| Crystal | Case | Method | Remark | Result |
|---|---|---|---|---|
| amorphous In-Ga-Zn-O (In:Ga:Zn = 2:3:1) | In atom (with a share of the trapped electrons; neighbours O at 2.09, 2.27, 2.30, 2.46 and 2.50 Å; nearest metal In at 2.85 Å; 2.3 Å from the defect) at an O vacancy (charge 0; the missing O was bonded to 3 In and 1 Ga; nearest metals In at 1.7 Å, In at 2.3 Å, Ga at 2.5 Å, Ga at 2.8 Å and In at 2.8 Å) | LAK on r2SCAN geometries | such values missed their lab check, which had only other elements; a learned potential made the glass | nuclear quadrupole interaction constant C_Q(¹¹⁵In) -241 MHz; quadrupolar asymmetry 0.75 |
| unsupported (010) nanosheet comprising 6 cationic layers of orthorhombic Pca21-ZrO2 | c as the polar axis, uptake of 2 NH3 per surface in a 27 Å² cell | HSE06 on r2SCAN+rVV10 geometries | this method missed its lab check; sensitive to the arrangement of H; the k-mesh can miss a band edge | IP (bulk VBM, average of both sides) 5.22 eV |
| monoclinic gallium oxide | Zn–Ge complex (ZnGa–GeGa), charge +1, spin 1/2, on the Ga site with 4 O at a mean 1.84 Å and the Ga site with 4 O at a mean 1.84 Å, about C1 symmetry, nucleus: O with 3 Ga at 1.87 to 2.02 Å, 2.41 Å from the atom with the most spin | r2SCAN on HSE06 geometries | in a test radical the isotropic part was over 25% off the all-electron value | isotropic hyperfine interaction with the oxygen-17 nucleus -56.5 MHz; anisotropic part b of the ¹⁷O hyperfine interaction (A∥ = a_iso + 2b) -40.7 MHz |
| decomposition of surface-bound HCHO to surface-bound HCO and H on Ru(0001) with 5.9 coadsorbed C2H5 per nm² | A = 1.02 nm² | r2SCAN+rVV10//rev-vdW-DF2 | the same calculation in rev-vdW-DF2 missed its lab check on clean surfaces' barriers; any barrier to entering the layer is left out | transition-state energy relative to the gas-phase reactant -0.78 eV |
| adlayer of dmbd on Al/Ru-terminated RuAl(110) | 1.77 nm² cell, dmbd: 2,3-dimethylbutadiene | rev-vdW-DF2 | not checked against measurements | average adsorption energy per adsorbate at a coverage of 0.6 nm⁻² (negative if bound) -2.28 eV; average adsorption energy per adsorbate at a coverage of 1.1 nm⁻² (negative if bound) -2.28 eV; average adsorption energy per adsorbate at a coverage of 1.7 nm⁻² (negative if bound) -2.21 eV; average adsorption energy per adsorbate at a coverage of 2.3 nm⁻² (negative if bound) -2.17 eV; average adsorption energy per adsorbate at a coverage of 3.9 nm⁻² (negative if bound) -0.94 eV |
| hydrogen diffusion along the CSL heterointerface of Cu(111) and β-phase Si3N4(0001) | lattices matched 9:1 by surface cells, in-plane rotation 0°, Si3N4 lattice strained to fit by -0.3% and -0.3% | RPBE | the same calculation in r2SCAN missed its lab check; an idealized interface | interstitial H migration energy along [-101] 0.67 eV; interstitial H migration energy along [1-21] 0.67 eV |
| clean Mo(110) + 1.2 H/nm² | recoil ejection of Mo from the surface, outward normal kick of 7.981 eV, Mo site with 10 Mo-Mo and 1 Mo-H bonds to the surface, 1.11 Å down from the uppermost atom, 0.84 nm² surface cell at 0 K, one trajectory | r2SCAN molecular dynamics | - | restoring force on Mo at 137.19 fs 0.91 eV/Å; restoring force on Mo at 174.59 fs 0.48 eV/Å; restoring force on Mo at 220.79 fs 0.23 eV/Å |
| α-cristobalite SiO2(101) surface with 4.9 single silanol groups per nm² | C atom (in a molecule with no bond to the surface; bonded to 3 H and C; one of 4 alike) of intact adsorbed Pd(acac)2, at a coverage of 0.61/nm² | r2SCAN on r2SCAN+rVV10 geometries | - | initial-state Bader charge of C (no core hole) -0.04 e; Bader atomic charge q(C) in the core-hole final state, hole charge counted -1.13 e; increase in the adsorbate's Bader electron population with the core hole (an overestimate of the charge transfer) 0.05; CLS_max − CLS_min for C 1s over like atoms (initial state) 0.09 eV |